Computed values

| compound | method | remark | result |
|---|---|---|---|
| a single Ni adatom on Ag(111) under 3% of biaxial tension | transition-state theory on RPBE with r2SCAN+rVV10's prefactor | not checked against measurements; only a scale, as the barrier is under 3 kT | rate per path of hopping in the easiest direction (25 °C) 4.2e+11 s⁻¹; rate per path of hopping in the easiest direction (100 °C) 5.8e+11 s⁻¹; rate per path of hopping in the easiest direction (250 °C) 8.4e+11 s⁻¹; rate per path of hopping in the easiest direction (400 °C) 1e+12 s⁻¹ |
| lone Os ad-atom directly on RuAl(110), with no layer in between | transition-state theory on RPBE with rev-vdW-DF2's prefactor | the same calculation in r2SCAN+rVV10 missed its lab check on barriers | rate per path of hopping in the easiest direction (25 °C) 5.2e-05 s⁻¹; rate per path of hopping in the easiest direction (100 °C) 0.11 s⁻¹; rate per path of hopping in the easiest direction (250 °C) 700 s⁻¹; rate per path of hopping in the easiest direction (400 °C) 90000 s⁻¹ |
| a single Ni adatom on Re(0001) | transition-state theory on RPBE with r2SCAN+rVV10's prefactor | the same calculation in r2SCAN+rVV10 missed its lab check on barriers | rate per path of hopping in the easiest direction (25 °C) 1.1e+06 s⁻¹; rate per path of hopping in the easiest direction (100 °C) 2.3e+07 s⁻¹; rate per path of hopping in the easiest direction (250 °C) 7.3e+08 s⁻¹; rate per path of hopping in the easiest direction (400 °C) 5.1e+09 s⁻¹ |
| a single Pt adatom on Cu(100) under 3% of biaxial compression | transition-state theory on RPBE with r2SCAN+rVV10's prefactor | not checked against measurements | rate per path of hopping in the easiest direction (25 °C) 0.034 s⁻¹; rate per path of hopping in the easiest direction (100 °C) 21 s⁻¹; rate per path of hopping in the easiest direction (250 °C) 31000 s⁻¹; rate per path of hopping in the easiest direction (400 °C) 1.8e+06 s⁻¹ |
| a single Pb adatom on Si(111), with one Cl on each top Si atom | transition-state theory on r2SCAN+rVV10 | this method missed its lab check on barriers; may depend on the cell and k-mesh | rate per path of hopping in the easiest direction (25 °C) 1.6e+07 s⁻¹; rate per path of hopping in the easiest direction (100 °C) 1.8e+08 s⁻¹; rate per path of hopping in the easiest direction (250 °C) 2.7e+09 s⁻¹; rate per path of hopping in the easiest direction (400 °C) 1.2e+10 s⁻¹ |
| isolated Cu adatom on one Co layer pseudomorphic with Rh(111) | transition-state theory on PBEsol | not checked against measurements; the added element's arrangement is assumed | rate per path of hopping in the easiest direction (25 °C) 5.1e+10 s⁻¹; rate per path of hopping in the easiest direction (100 °C) 1.1e+11 s⁻¹ |
| single adatom of Co on Al(111) with one quarter of its top-layer sites taken by Ga | transition-state theory on r2SCAN+rVV10 | not checked against measurements; the adatom is metastable, as it's lower once it enters or rearranges the surface; functionals disagree on its spin; the added element's arrangement is assumed | rate per path of hopping in the easiest direction (25 °C) 9.7e+09 s⁻¹; rate per path of hopping in the easiest direction (100 °C) 3.2e+10 s⁻¹; rate per path of hopping in the easiest direction (250 °C) 1.3e+11 s⁻¹ |
| lone W ad-atom directly on NiAl(110), with no layer in between | transition-state theory on RPBE with r2SCAN+rVV10's prefactor | the same calculation in r2SCAN+rVV10 missed its lab check on barriers | rate per path of hopping in the easiest direction (25 °C) 0.0017 s⁻¹; rate per path of hopping in the easiest direction (100 °C) 2.1 s⁻¹; rate per path of hopping in the easiest direction (250 °C) 7300 s⁻¹; rate per path of hopping in the easiest direction (400 °C) 670000 s⁻¹ |
| lone Si ad-atom on Pt(111) | transition-state theory on PBEsol with r2SCAN+rVV10's prefactor | the same calculation in r2SCAN+rVV10 missed its lab check on barriers | rate per path of hopping in the easiest direction (25 °C) 8.6e+06 s⁻¹; rate per path of hopping in the easiest direction (100 °C) 1.3e+08 s⁻¹; rate per path of hopping in the easiest direction (250 °C) 2.7e+09 s⁻¹; rate per path of hopping in the easiest direction (400 °C) 1.4e+10 s⁻¹ |
| isolated Au atom on a WSe<sub>2</sub> monolayer under 3% in-plane biaxial tensile strain | transition-state theory on HSE06//r2SCAN+rVV10 with r2SCAN+rVV10's prefactor | the same calculation in r2SCAN+rVV10 missed its lab check on barriers; only a scale, as the barrier is under 3 kT | rate per path of hopping in the easiest direction (25 °C) 3.2e+11 s⁻¹; rate per path of hopping in the easiest direction (100 °C) 3.3e+11 s⁻¹; rate per path of hopping in the easiest direction (250 °C) 3.6e+11 s⁻¹; rate per path of hopping in the easiest direction (400 °C) 3.7e+11 s⁻¹ |
| single Cl adatom on monolayer MoSe<sub>2</sub> | transition-state theory on PBEsol with r2SCAN+rVV10's prefactor | the same calculation in r2SCAN+rVV10 missed its lab check on barriers; only a scale, as the barrier is under 3 kT | rate per path of hopping in the easiest direction (250 °C) 6.3e+10 s⁻¹; rate per path of hopping in the easiest direction (400 °C) 1.1e+11 s⁻¹ |
| a single Pd adatom on bare GaAs(110) | transition-state theory on HSE06//r2SCAN+rVV10 with r2SCAN+rVV10's prefactor | the same calculation in r2SCAN+rVV10 missed its lab check on barriers; it lies within the top layers, so is no ordinary adatom | rate per path of hopping in the easiest direction (25 °C) 52000 s⁻¹; rate per path of hopping in the easiest direction (100 °C) 1.7e+06 s⁻¹; rate per path of hopping in the easiest direction (250 °C) 8.9e+07 s⁻¹; rate per path of hopping in the easiest direction (400 °C) 8e+08 s⁻¹ |
| a single Au adatom on Ta(100) | transition-state theory on RPBE with r2SCAN+rVV10's prefactor | the same calculation in r2SCAN+rVV10 missed its lab check on barriers | rate per path of hopping in the easiest direction (25 °C) 190000 s⁻¹; rate per path of hopping in the easiest direction (100 °C) 4.5e+06 s⁻¹; rate per path of hopping in the easiest direction (250 °C) 1.7e+08 s⁻¹; rate per path of hopping in the easiest direction (400 °C) 1.2e+09 s⁻¹ |
| isolated Ta adatom on Ni(111) under 1.5% biaxial tensile strain | transition-state theory on r2SCAN+rVV10 with RPBE's prefactor | not checked against measurements; only a scale, as the barrier is under 3 kT | rate per path of hopping in the easiest direction (400 °C) 1.6e+11 s⁻¹ |
| a single Ag adatom on W(110) under 1.5% of biaxial tension | transition-state theory on r2SCAN+rVV10 | not checked against measurements; the prefactor is assumed, and may be tenfold off | rate per path of hopping in the easiest direction (25 °C) 1.1e+09 s⁻¹; rate per path of hopping in the easiest direction (100 °C) 8.1e+09 s⁻¹; rate per path of hopping in the easiest direction (250 °C) 8.1e+10 s⁻¹; rate per path of hopping in the easiest direction (400 °C) 3.1e+11 s⁻¹ |
| lone B ad-atom directly on TiC(100), with no layer in between | transition-state theory on rev-vdW-DF2 with r2SCAN+rVV10's prefactor | the same calculation in r2SCAN+rVV10 missed its lab check on barriers | rate per path of hopping in the easiest direction (25 °C) 8e-11 s⁻¹; rate per path of hopping in the easiest direction (100 °C) 4.2e-06 s⁻¹; rate per path of hopping in the easiest direction (250 °C) 1.1 s⁻¹; rate per path of hopping in the easiest direction (400 °C) 1100 s⁻¹ |